DFT results

* Gd2TeS2 (P-3m1), at 300 K: r2SCAN+rVV10 50% thermal conductivity accumulation frequency at 100 nm grain size 61 cm-1, 90% thermal conductivity accumulation frequency at 100 nm grain size 122 cm-1
* SrZrSe3 (Pnma), at 600 K: r2SCAN+rVV10 50% thermal conductivity accumulation frequency at 100 nm grain size 55 cm-1, 90% thermal conductivity accumulation frequency at 100 nm grain size 160 cm-1
* PdInF6 (P-1), at 300 K: r²SCAN 50% thermal conductivity accumulation frequency at 100 nm grain size 62 cm-1, 90% thermal conductivity accumulation frequency at 100 nm grain size 143 cm-1
* AgScHfS4 (Imma), at 300 K: r²SCAN 50% thermal conductivity accumulation frequency at 100 nm grain size 42 cm-1, 90% thermal conductivity accumulation frequency at 100 nm grain size 196 cm-1
* SrCu2S2 (Pnma), at 300 K: r²SCAN 50% thermal conductivity accumulation frequency at 100 nm grain size 46 cm-1, 90% thermal conductivity accumulation frequency at 100 nm grain size 131 cm-1
* Ba2Gd(CO3)2F3 (Pbcn), at 300 K: r²SCAN 50% thermal conductivity accumulation frequency at 100 nm grain size 45 cm-1, 90% thermal conductivity accumulation frequency at 100 nm grain size 105 cm-1
* TiP2O6F2 (P-3), at 300 K: r2SCAN+rVV10 50% thermal conductivity accumulation frequency at 100 nm grain size 83 cm-1, 90% thermal conductivity accumulation frequency at 100 nm grain size 389 cm-1
* BiIn2TaO8 (Cmmm), at 300 K: r²SCAN 50% thermal conductivity accumulation frequency at 100 nm grain size 94 cm-1, 90% thermal conductivity accumulation frequency at 100 nm grain size 230 cm-1
* Li4Ba3As4 (Immm), at 600 K: r²SCAN 50% thermal conductivity accumulation frequency at 100 nm grain size 44 cm-1, 90% thermal conductivity accumulation frequency at 100 nm grain size 105 cm-1
* Cu2HgSnSe2S2 (C2), at 300 K: r²SCAN 50% thermal conductivity accumulation frequency at 100 nm grain size 31 cm-1, 90% thermal conductivity accumulation frequency at 100 nm grain size 86 cm-1
* Ba2TmRuO6 (Fm-3m), at 600 K: r²SCAN 50% thermal conductivity accumulation frequency at 100 nm grain size 107 cm-1, 90% thermal conductivity accumulation frequency at 100 nm grain size 226 cm-1
* BaAu2GeSe4 (I222), at 300 K: r2SCAN+rVV10 50% thermal conductivity accumulation frequency at 100 nm grain size 29 cm-1, 90% thermal conductivity accumulation frequency at 100 nm grain size 75 cm-1
* FePtSbO6 (P-31c), at 300 K: r2SCAN+U 50% thermal conductivity accumulation frequency at 100 nm grain size 104 cm-1, 90% thermal conductivity accumulation frequency at 100 nm grain size 287 cm-1
* Na4Al3Ge3O12Cl (P-43n), at 300 K: r²SCAN 50% thermal conductivity accumulation frequency at 100 nm grain size 52 cm-1, 90% thermal conductivity accumulation frequency at 100 nm grain size 135 cm-1
* Cu3Zn(OH)6Cl2 (R-3m), at 300 K: r²SCAN 50% thermal conductivity accumulation frequency at 100 nm grain size 65 cm-1, 90% thermal conductivity accumulation frequency at 100 nm grain size 141 cm-1
* Cu2MgSnSe4 (I-42m), at 300 K: r²SCAN 50% thermal conductivity accumulation frequency at 100 nm grain size 40 cm-1, 90% thermal conductivity accumulation frequency at 100 nm grain size 85 cm-1
* Ag2MnSiSe4 (Pmn21), at 300 K: r2SCAN+rVV10 50% thermal conductivity accumulation frequency at 100 nm grain size 27 cm-1, 90% thermal conductivity accumulation frequency at 100 nm grain size 126 cm-1
* NiSbAsO6 (P-31c), at 600 K: r2SCAN+U 50% thermal conductivity accumulation frequency at 100 nm grain size 101 cm-1, 90% thermal conductivity accumulation frequency at 100 nm grain size 306 cm-1
* Sc2Te3 (Fddd), at 600 K: r2SCAN+rVV10 50% thermal conductivity accumulation frequency at 100 nm grain size 40 cm-1, 90% thermal conductivity accumulation frequency at 100 nm grain size 110 cm-1
* BaSrTi2N4 (P4mm), at 300 K: r²SCAN 50% thermal conductivity accumulation frequency at 100 nm grain size 103 cm-1, 90% thermal conductivity accumulation frequency at 100 nm grain size 490 cm-1
* BaSrAl4O8 (Imm2), at 600 K: r²SCAN 50% thermal conductivity accumulation frequency at 100 nm grain size 108 cm-1, 90% thermal conductivity accumulation frequency at 100 nm grain size 569 cm-1
* BaBiO2I (Cmcm), at 300 K: r²SCAN 50% thermal conductivity accumulation frequency at 100 nm grain size 49 cm-1, 90% thermal conductivity accumulation frequency at 100 nm grain size 321 cm-1
* Al2AsP (P-4m2), at 600 K: r²SCAN 50% thermal conductivity accumulation frequency at 100 nm grain size 104 cm-1, 90% thermal conductivity accumulation frequency at 100 nm grain size 194 cm-1
* NbOBr2 (C2), at 300 K: r2SCAN+rVV10 50% thermal conductivity accumulation frequency at 100 nm grain size 80 cm-1, 90% thermal conductivity accumulation frequency at 100 nm grain size 608 cm-1
* Ba2YBiO6 (C2/m), at 300 K: r²SCAN 50% thermal conductivity accumulation frequency at 100 nm grain size 86 cm-1, 90% thermal conductivity accumulation frequency at 100 nm grain size 282 cm-1
* Ba3CaRu2O9 (P-3m1), at 300 K: r²SCAN 50% thermal conductivity accumulation frequency at 100 nm grain size 79 cm-1, 90% thermal conductivity accumulation frequency at 100 nm grain size 285 cm-1
* Cd2BeO3 (Cmc21), at 300 K: r²SCAN 50% thermal conductivity accumulation frequency at 100 nm grain size 61 cm-1, 90% thermal conductivity accumulation frequency at 100 nm grain size 327 cm-1
* Ba4SiAs4 (P-43n), at 300 K: r2SCAN+rVV10 50% thermal conductivity accumulation frequency at 100 nm grain size 28 cm-1, 90% thermal conductivity accumulation frequency at 100 nm grain size 62 cm-1
* PbMn2SnO8 (Cmmm), at 600 K: r2SCAN+U 50% thermal conductivity accumulation frequency at 100 nm grain size 120 cm-1, 90% thermal conductivity accumulation frequency at 100 nm grain size 359 cm-1
* Mg2CoV2O8 (Cmce), at 600 K: r2SCAN+U 50% thermal conductivity accumulation frequency at 100 nm grain size 89 cm-1, 90% thermal conductivity accumulation frequency at 100 nm grain size 264 cm-1
* HfTeSe (C2/m), at 600 K: r2SCAN+rVV10 50% thermal conductivity accumulation frequency at 100 nm grain size 45 cm-1, 90% thermal conductivity accumulation frequency at 100 nm grain size 98 cm-1
* Ba3HfZr2O9 (P-3m1), at 300 K: r²SCAN 50% thermal conductivity accumulation frequency at 100 nm grain size 123 cm-1, 90% thermal conductivity accumulation frequency at 100 nm grain size 301 cm-1